| formula | system | functional | remark | ionisation energy of occupied level 14, counted from the highest, degenerate levels grouped [eV] | ionisation energy of occupied level 15, counted from the highest, degenerate levels grouped [eV] | ionisation energy of occupied level 16, counted from the highest, degenerate levels grouped [eV] | ionisation energy of occupied level 17, counted from the highest, degenerate levels grouped [eV] |
|---|---|---|---|---|---|---|---|
| gaseous BCl3(PMe3) | name: trichloro(trimethylphosphine)boron | G0W0@ωB97X-D3(BJ)//ωB97X-D3(BJ) | not checked against measurements | 23.7 | 24.0 | 25.2 | 25.7 |
| gaseous Al(OAc)3 | name: tris(acetato)aluminium | G0W0@ωB97X-D3(BJ)//ωB97X-D3(BJ) | not checked against measurements | 19.3 | 24.6 | 30.5 | 34.0 |